| Crystal | Theory | Remark | Adsorption Gibbs free energy ΔG_ads(T, p) at T = 200 °C and p = 10 Pa, harmonic approximation [eV] | Adsorption Gibbs free energy ΔG_ads(T, p) at T = 300 °C and p = 10 Pa, harmonic approximation [eV] | Adsorption Gibbs free energy ΔG_ads(T, p) at T = 400 °C and p = 10 Pa, harmonic approximation [eV] |
|---|---|---|---|---|---|
| CH₃Cl on the Mo/Si-terminated (110) surface of tetragonal MoSi₂ | r²SCAN+rVV10//rev-vdW-DF2 | the same calculation in rev-vdW-DF2 missed its lab check on binding energies | 0.33 | 0.54 | 0.76 |
| adsorbed AlHCl₂ on Al-terminated Ni₂Al₃(101̄1) | RPBE//rev-vdW-DF2 | the same calculation in rev-vdW-DF2 missed its lab check on binding energies | -0.40 | -0.14 | 0.11 |
| adsorbed AlCl₃ on Al-terminated NiAl(100) | r²SCAN+rVV10//rev-vdW-DF2 | the same calculation in rev-vdW-DF2 missed its lab check on binding energies | -1.66 | -1.41 | -1.17 |
| Al(N(CH3)2)I2 adsorbed on Al/Cu-terminated θ-CuAl2(101) | rev-vdW-DF2 | this method missed its lab check on binding energies | -0.84 | -0.54 | -0.25 |